cubic NbFe4Au intermetallic (F-43m) by GGA-PBEsol (remark: without LO-TO splitting) -> highest phonon wavenumber at q = 0 (without LO–TO splitting) 348 cm⁻¹
monoclinic LaAg5Ba2Se5S (Cm), +0.5% biaxial strain in the (010) plane by GGA-PBEsol -> volume 25.0 Å3/atom
rhombohedral ZrTaFeAl3 intermetallic (R3m) by GGA-PBEsol -> C13 83.31 GPa, C33 268.9 GPa, C44 100.6 GPa, largest local magnetic moment (spin contribution) 1.669 μB, Poisson's ratio from the Hill-averaged bulk and shear moduli 0.226, v_L (polycrystal) 6.147 km s⁻¹
tetragonal silver sodium niobium selenide (Ag2NaNbSe4) (I-42m), on the lattice of K2NaNbSe4 by GGA-PBEsol -> mean nearest-neighbor separation 2.714 Å, mean bond length between the Ag site and its 14 nearest neighbours 3.638 Å